Within PBE, AlCo4Si3 (R3) is found to have a D_calc of 6.44 g/cm³, a ΔE vs. competing phases of 18 meV atom⁻¹, a cohesive energy E_c of 5.23 eV per atom and a D(E_F) of 0.63 per eV per atom. BaSiO4H2 (Fdd2) was studied in PBE, where its D_calc equals 3.81 g/cm³, its ΔE vs. competing phases equals 18 meV atom⁻¹ and its cohesive energy E_c equals 5.18 eV per atom. OsNiLa2I (P-6m2) was studied in r2SCAN, where its D_calc equals 7.95 g/cm³, its cohesive energy E_c equals 5.12 eV per atom and its D(E_F) equals 0.70 per eV per atom. Mo2Ti3S2 (I4/mmm) was studied in r2SCAN, where its D_calc equals 5.80 g/cm³, its cohesive energy E_c equals 5.29 eV per atom and its D(E_F) equals 0.771 per eV per atom. Within r2SCAN+rVV10, Ga4TlAsP4 (P1) is found to have a D_calc of 5.21 g/cm³, a ΔE vs. competing phases of 60 meV atom⁻¹ and a cohesive energy E_c of 3.53 eV per atom. When LuSF (P63/mmc) is measured, the density is 6.73 g/cm³ (hexagonal β, X-ray density). Within r2SCAN+rVV10, LuSF (P6_3/mmc) is found to have a D_calc of 6.81 g/cm³, a ΔE vs. competing phases of 33 meV atom⁻¹ and a cohesive energy E_c of 6.10 eV per atom. Mn4TaS8 (R3m) was studied in r2SCAN, where its D_calc equals 4.24 g/cm³, its ΔE vs. competing phases equals 40 meV atom⁻¹, its cohesive energy E_c equals 4.37 eV per atom and its D(E_F) equals 0.33 per eV per atom. Within PBE, NdTaO4 (neodymium orthotantalate) (C2/c) is found to have a D_calc of 7.92 g/cm³ and a ΔE vs. competing phases of -56 meV atom⁻¹.